First-principles data

[ωB97M-V/SMD//B3LYP-D4] the aqueous cleavage of the Ge-Ge bond of GeH3-GeH3 (a cluster model of germanium) by NH2O⁻, 3 further explicit waters, etchant at 1 mol/L, direct path with no adduct (remark: this method missed its lab check): electronic energy ΔE of the prereaction complex referenced to the free reactants = -23.9 kJ/mol, electronic energy of the intermediate (bond cleaved, new group on the center) relative to the separated reactants = 24.2 kJ/mol, electronic energy of the second transition state relative to the separated reactants, Ge-O forms and H transfer = 74.0 kJ/mol, electronic energy of the post-reactive complex measured from the reactants at infinite separation = -14.8 kJ/mol
[rev-vdW-DF2] hydroxylated (101) face of α-cristobalite SiO2 with 4.9 OH nm⁻² present as single silanols, band of the Si-O stretch of OH bonded to La and Si (mixed with the Si-O stretch of OH bonded to Si; the lower in wavenumber of 2 such; one mode per cell) at the reacting site after the step La-O-H* + HfCl4 → La-O-HfCl3* + HCl (earlier: LaCp3 binds at O-H and loses Cp as CpH, then H2O replaces the grafted group's Cp with OH, releasing CpH (twice)), supercell cross-section 1.6 nm² (remark: not checked against measurements; the product may have lower forms): IR intensity per cell with the field normal to the surface = 53 km/mol
[r2SCAN+rVV10] hydroxylated (-111)-oriented monoclinic HfO2 surface with 2.3 × 10¹⁴ terminal and 2.3 × 10¹⁴ bridging OH per cm², band of the Hf-O stretch of OH bonded to two Hf (mixed with the bend of OH bonded to two Hf; one mode per cell) at the reacting site after the step O-H* + O-Hf(OH)3* → (O)2Hf(OH)2* + H2O (earlier: HfCl4 binds at O-H and loses Cl as HCl, then H2O replaces the grafted group's Cl with OH, releasing HCl (three times)), supercell cross-section 1.3 nm² (remark: such values missed their lab check in r2SCAN+rVV10; the product may have lower forms): harmonic wavenumber = 545 cm⁻¹
[rev-vdW-DF2] Ge(100)-(2×1), with one H on each dimer atom, band of the symmetric Hf-N stretch of N bonded to two C and Hf (mixed with the rock of CH3 bonded to N; symmetric N-C stretch of CH3 bonded to N; one mode per cell) at the reacting site after the step Ge-H* + Hf(NMe2)4 → Ge-Hf(NMe2)3* + HNMe2, 1.3 nm² cell (remark: the product may have lower forms): harmonic wavenumber = 526 cm⁻¹
[HSE06] β-Ga2O3 (space group C2/m), Fe on Ga's site next to Zn on Ga's site, charge -1, spin 5/2, on the Ga site with 4 O at a mean 1.84 Å and the Ga site with 6 O at a mean 2.00 Å, about C1 symmetry, nucleus: O with 3 Ga at 1.86 to 2.08 Å and 1 Fe at 2.07 Å, 2.07 Å from the atom with the most spin: ¹⁷O A_iso = -9.86 MHz, anisotropic ¹⁷O hyperfine coupling constant b (A∥ = a + 2b) = -2.90 MHz, nuclear quadrupole coupling constant of ¹⁷O = -2.80 MHz, electric field gradient asymmetry parameter = 0.45, local spin population from Voronoi analysis = 0.081 electrons, s-orbital spin population in the atom's PAW sphere = 0.006 electrons
[ωB97M-V/SMD//B3LYP-D4] GaCl2(H2O)-NHGa(OH)2(H2O) (solvent: water), reactant, before attack at the bond written as a dash: Ga-N WBO (bond to leaving group) = 0.54, IAO partial charge of the central Ga = 1.06 e, IAO charge q(N) of the leaving atom = -0.95 e, highest occupied orbital eigenvalue εH = -10.791 eV, energy of the lowest unoccupied molecular orbital (which may be diffuse) = 0.265 eV
[r2SCAN + one-dimensional multiphonon theory with HSE06 coupling] gallium mononitride, (Mn_Ga–Ge_Ga) defect complex, μ_tot(q = +1) = 4 μB, μ_tot(q = 0) = 5 μB (remark: other routes probably dominate; such values missed their lab check badly, and real capture can be far faster): direct nonradiative multiphonon electron capture cross section at room temperature, initial charge state +1 = 1e-17 cm²
[RPBE] Ta adatom on the Si-terminated C40 TaSi2(10-12) surface, non-reconstructed surface, lowest-γ termination (remark: not checked against measurements; its lowest form is Ta on Si's site plus Si adatom; uses lower magnetic states in which it wasn't relaxed; this ideal face wouldn't be stable in equilibrium): effective formation energy (stoichiometric bulk reference, 300 °C) = 1.39 eV
[DD-PBE0] Cl_O defect in a-In-Zn-O (In/Zn = 2/1), replacing O that was bonded to In at 2.05, 2.10, 2.20 and 2.34 Å, Fermi energy at the conduction band edge, with respect to ½Cl2 and ½O2 (remark: a learned potential made the glass; not checked against measurements; one site in one model): E^f (q = +1) = 1.17 eV
[PBEsol ΔSCF on r2SCAN+rVV10 geometries] pristine tungsten (110) substrate, surface W atom (bonded to 10 W, and to Cl of the adsorbate; level with the adsorbate-free surface's top heavy atom; one of 6 alike) beside reacted PCl3 (split into P (on W) and 3 × Cl (on W)), areal coverage of 0.88 per square nanometer (remark: its lab check passed, but had no case like this; other products may be lower): EB(W 4f7/2) (EF = 0, calibrated to one experimental line) = 31.28 eV, W 4f7/2 chemical shift referenced to the substrate's own W 4f7/2 line = -0.11 eV
[HSE06 on r2SCAN geometries] amorphous InGaZnO4 (a-InGaZnO4), In atom (bonded to 5 O; 3.02 Å from the defect) at an O vacancy holding one H (charge -1; as H on metal; the missing O was bonded to 3 In; nearest metals In at 1.7 Å, In at 1.8 Å, In at 2.2 Å, Zn at 3.1 Å and In at 3.2 Å) (remark: such values missed their lab check, which had only other elements; a learned potential made the glass; it may ionize in a larger cell; metals trap two of the electrons, and in HSE06 such forms are almost never as stable as charge +1): indium-115 quadrupolar coupling C_Q = 330 MHz
[ωB97M-V/C-PCM//B3LYP-D4] the aqueous cleavage of the Si-Ge bond of Si(OH)3-Ge(SiH3)3 (a cluster model of SiGe) by OH⁻, 3 further explicit waters, etchant at 1 mol/L, associative path (remark: this method missed its lab check; ωB97M-V's barriers for Ge and SiGe are far above those from measured etch rates): Δ‡G at 25 °C (greatest increase from the reactants or any preceding local minimum) = 53.1 kJ/mol, decadic logarithm of the Eyring–Polanyi rate per bond in s⁻¹ at 25 °C with etchant at 1 mol dm⁻³ = 3.5
[ωB97M-V//ωB97X-D3(BJ)] the gas-phase dissociation YCl2(NMe2)⁺ → YCl(NMe2) + Cl⁺ (remark: not checked against measurements): E_diss at 0 K = 10.57 eV
[r2SCAN on HSE06 geometries] diamond cubic Si (space group Fd-3m), Au on Si's site next to Ga on Si's site, charge -1, spin 1/2, about Cs symmetry, nucleus: Au with 3 Si at 2.36 to 2.39 Å and 1 Ga at 2.65 Å, part of the defect, 2.39 Å from the atom with the most spin: local spin population from Voronoi analysis = 0.174 electrons
[RPBE//rev-vdW-DF2] reaction Ni(CH2CHCH2)(Cp)* → Ni(CH2CHCH)(Cp)* + H* on Ni/Si-terminated NiSi(111) precovered with 5.2 Cl per nm², cell cross-section 1.16 nm^2 (remark: the layer rearranges into a higher form than its reference, and a lower one may exist; the search may have missed a lower arrangement of the layer; the barrier may be too low, as DFT didn't follow the whole path; any barrier to entering the layer is left out): energy of the activated complex relative to the reactant in the gas phase = 1.72 eV
[r2SCAN+rVV10] pristine Mo(110) slab, band of the C-H stretch of CH3 bonded to N (the higher in wavenumber of 2 such; 2 modes per cell) at the reacting site after the step SiMe3(NMe2) → SiMe3* + NMe2*, supercell cross-section 1.1 nm² (remark: the product may have lower forms): avg. bond length (stretching bonds) = 1.101 Å, Cartesian interatomic force constant along the bond = 27.5 eV/Å²
[r2SCAN+rVV10] zinc telluride, Bi_Zn: nearest-neighbour Bi–Zn distance, charge state -1 = 2.70 Å, Bi dopant offset from the lattice site at q = -1 = 1.05 Å
[ωB97X-D3(BJ)] gas-phase reactant complex of Hf(N(CH3)2)4 + HCOOH -> Hf(N(CH3)2)3(HCOO) + HN(CH3)2 (protolysis), singlet state: distance between the H and N atoms that become bonded in the reaction = 1.63 Å, Mayer bond order of the H–N bond formed in the reaction = 0.16
[r2SCAN+rVV10] a shorted capacitor of wurtzite GaN (0001) between IrO2-ended SrIrO3(001) electrodes, 8 cation planes thick, cubic perovskite SrIrO3 strained to fit the film, single domain, planes counted from the interface that the polarization points away from (remark: not checked against measurements; an electrode reconstructed; an interface reacted): average Bader charge of the cations in cation plane 7 = 1.61 e, average Bader charge of the cations in cation plane 8 = 1.58 e
[r2SCAN+rVV10] single-layer α-In2Se3-structured In2SSe2 with atomic planes Se/In/S/In/Se from the bottom up, single-domain polarization reversal in a frozen cell, starting from fourfold metal below, sixfold above, reaction coordinate s = path length in all-atom coordinates (remark: not checked against measurements): vacuum-to-vacuum electrostatic potential step (top minus bottom, s = 2.19 Å) = -0.39 V, vacuum-to-vacuum electrostatic potential step (top minus bottom, s = 2.45 Å) = 0.00 V
[r2SCAN+rVV10//rev-vdW-DF2] Cl transfer to the surface (SiHCl3* → SiHCl2* + Cl*) on the Si-terminated NbSi2(10-12) slab with a preadsorbed F layer of 16.3 atoms nm⁻², cell cross-section 1.53 nm^2 (remark: the same calculation in rev-vdW-DF2 missed its lab check on clean surfaces' barriers; the surface itself rearranges; the layer rearranges into a higher form than its reference, and a lower one may exist; an adsorbed state may be short-lived; the layer has a lower arrangement that the search missed; the barrier may be too high, as the path starts above the reactants' lowest state; may include a further rebuilding of the surface): reverse barrier height, Eb,rev, from products at infinite separation on the surface = 2.71 eV
[PBEsol on HSE06 geometries] zincblende carborundum, Ag_Si, 3C polytype, charge 0, spin 3/2, about Td symmetry, nucleus: Si with 4 C at 1.89 Å, 5.34 Å from the atom with the most spin, mean of 12 alike: local spin population from Voronoi analysis = 0.000 electrons
[PBEsol at r2SCAN's lattice] gallium monoarsenide, (S_As–Be_Ga) defect complex, defect charge 0, point group C3v: d(Be–S) at the defect (64-atom host supercell, 1 k-point) = 2.251 Å
[HSE06] m-zirconium(IV) oxide, (Hf_Zr–C_O) defect complex, charge +3, spin 1/2, on the O site with 3 Zr at a mean 2.09 Å, about C1 symmetry, nucleus: O with 4 Zr at 2.10 to 2.32 Å, 4.22 Å from the atom with the most spin: ¹⁷O A_iso = -7.07 MHz, anisotropic ¹⁷O hyperfine coupling constant b (A∥ = a + 2b) = -2.18 MHz, nuclear quadrupole coupling constant of ¹⁷O = 0.73 MHz, electric field gradient asymmetry parameter = 0.79, local spin population from Voronoi analysis = 0.014 electrons, s-orbital spin population in the atom's PAW sphere = 0.001 electrons